Calculations on MoSi$_{4}$W (space group C2/m) (ε$_{biax}$ = -2% in the (001) plane) with DFT-PBEsol yield a length of lattice vector a of 8.276 angstrom, a b lattice parameter of 3.131 angstrom, a lattice constant c of 6.431 angstrom, a calculated density of 8.411 g cm⁻³, a mean NN distance of 2.555 angstrom and a shortest W–neighbor distance in the first coordination shell of 2.569 angstrom.
With DFT-PBEsol, we obtain for SiSn (space group I$\bar{4}$m2) a DOS near E$_{F}$ (about ±0.2 eV) of 0.419 states/eV per atom and a Fermi-surface average of v$_{F}$ of 12.28 10⁵ m/s.
With MACE-MPA-0 (machine-learned potential), we obtain for C$_{2}$HfSi (space group P3m1) an E$_{form}$ of -0.11 eV/atom.
Calculations on Na4MgTe2Cl2 (space group I4/mmm) (-2.25% uniaxial strain along [110]) with DFT-HSE06 (remark: doubtful: the step to a band edge, which was taken from another method's bands, may not hold here) yield a computed minimum direct band gap of 1.909 eV.
Calculations on hcp Cu (space group P6$_{3}$/mmc) (ε$_{biax}$ = +3% in the (11$\bar{2}$0) plane) with DFT-r2SCAN yield a lowest optical-branch frequency at the BZ center (negative for an imaginary mode) of 81.34 cm⁻¹.
With GFN1-xTB (tight binding), we obtain for C$_{3}$Ge$_{4}$Si$_{3}$ (space group R3m) a volume per atom of 16.9 A^3/atom.
Calculations on BiNaS$_{2}$ (space group R$\bar{3}$m) (at 4.5 GPa) with DFT-PBEsol yield a static ε$_{r}$ of 30.5.
With r²SCAN+D3(BJ), we obtain for InAlAsSb (space group R3m) a computed minimum direct band gap of 0.283 eV.
With SevenNet-l3i5 (machine-learned potential), we obtain for AlGa$_{2}$O$_{6}$Sc (space group R3) a volume per atom of 10.2 A^3/atom.
Calculations on CdIMnP (space group P3m1) (constrained to the MnNiPI lattice) with DFT-PBE yield a magnetic moment per atom of 0.76 Bohr magnetons per atom.
With DFT-PBEsol, we obtain for HfIr2 (space group Fd-3m) (on the lattice of HfCo2) a mean NN distance of 2.533 angstrom and a mean bond length between the Ir site and its 6 nearest neighbours of 2.395 angstrom.
With DFT (LDA), we obtain for CSn (space group Fm$\bar{3}$m) a C44 of 128.1 GPa, a Poisson's ratio (Hill) of 0.218, a longitudinal sound speed in the polycrystalline material of 5.948 km/s, a transverse acoustic velocity v$_{T}$ in polycrystalline form of 3.570 km/s and a Debye temperature (elastic) of 500.6 K.
With DFT-PBEsol, we obtain for vacancy-ordered double perovskite Cl$_{6}$Cs$_{2}$W (space group Fm$\bar{3}$m) a Poisson's ratio (Hill) of 0.281, a longitudinal sound speed in the polycrystalline material of 2.245 km/s, a transverse acoustic velocity v$_{T}$ in polycrystalline form of 1.238 km/s and a Debye temperature (elastic) of 134.1 K.
Calculations on AuCo$_{2}$Ge$_{4}$Pd (space group Pm) with PET-OMat-S (machine-learned potential) yield an E$_{form}$ of -0.14 eV/atom.
With DFT-PBEsol, we obtain for C$_{3}$TaTiV (space group I4mm) (ε$_{biax}$ = +1.6% in the (001) plane) an out-of-plane strain normal to (001) of -0.604 %.
With DFT-r2SCAN, we obtain for S$_{4}$Se$_{3}$Zn$_{7}$ (space group R3m) a hole effective mass (harmonic mean over directions) of 0.423 m_0.